First-principles data

Formula, Space group, System, Method, Remark, Surface energy [J/m2]
CaPd2As, Pnma, (211) surface, r²SCAN, -, 0.86
Zn5SeS4, I-4m2, (001) surface, r2SCAN+rVV10, -, 0.85
(321) Zr₄NiCu surface, "I422, tetragonal", NSP calculation, r²SCAN, -, 1.91
(311) ordered In₀.₇₅Ga₀.₂₅Sb surface, "P4̄3m, cubic", -, r2SCAN+rVV10, -, 0.50
(110) Ag₂GeTe₂Se surface, "Cmc2₁, orthorhombic", -, r2SCAN+rVV10, -, 0.32
TlSn3Te4, Cmmm, (010) surface, r2SCAN+rVV10, -, 0.34
(112̄) Bi₅Ti₂O₁₂ surface, "C2/m, monoclinic", -, r²SCAN, -, 0.45
(100) Cu₂CdSnSeS₃ surface, "Cm, monoclinic", -, r²SCAN, may be polar, 0.48
(101) Nb₂Cr₂C₃ surface, "C2/m, monoclinic", NSP calculation, GGA-PBEsol, -, 2.49
tausonite (SrTiO₃), -, (100) surface plane, r²SCAN, -, 1.35
Ta2CrB2, P4/mbm, "(100) surface, no spin", r²SCAN, -, 3.99
(121) Ni₃RuSi₂ surface, "Pmc2₁, orthorhombic", NSP calculation, r²SCAN, -, 2.26
Sc3GeS2, Immm, (010) surface, r²SCAN, -, 0.75
(103) CoNiGa₂ surface, "P4/mmm, tetragonal", -, r²SCAN, -, 1.63
(110) Ba₂ThSe₄ surface, "Pbam, orthorhombic", -, r2SCAN+rVV10, -, 0.61
Ag2CdSnSe3S, Cm, (11-2) surface, r2SCAN+rVV10, -, 0.48
(111) Cs₂Te₃ surface, "Cmc2₁, orthorhombic", -, r²SCAN, -, 0.16
(011̄1) TiCrAs₂ surface, "P3̄m1, trigonal", -, r²SCAN, -, 1.24
(310) CuIn₅S₈ surface, "F4̄3m, cubic", -, r²SCAN, perhaps lowered by a distortion, 0.46
(111) Ca₄CoNi₂C₅ surface, "C2/m, monoclinic", -, r2SCAN+rVV10, -, 1.18
Ga3PSe3, Pmn21, (010) surface, r2SCAN+rVV10, -, 0.62
(100) La₅As₄Br surface, "I4/m, tetragonal", -, r2SCAN+rVV10, -, 0.96
(201) Y₂MgGa₂ surface, "P4/mbm, tetragonal", -, r²SCAN, -, 1.14
(101) HgZn₂Se₃ surface, "Cc, monoclinic", -, r²SCAN, -, 0.33